Within r²SCAN, ordered Hg₀.₅Zn₀.₅Se₀.₅Te₀.₅ in Pmn2₁ is found to have an average volume per atom of 28.6 Å³ per atom.
Within PET-OMat-S (machine-learned potential), As3Al2N3P2 in Cm is found to have a Hill shear modulus of 25.07 GPa, an E_VRH of 62.76 GPa, a Poisson's ratio (Voigt–Reuss–Hill average) of 0.252, a polycrystalline longitudinal sound velocity of 4.553 km s⁻¹, a v_t (polycrystal) of 2.623 km s⁻¹ and a Debye temperature from elastic wave velocities of 334.4 K.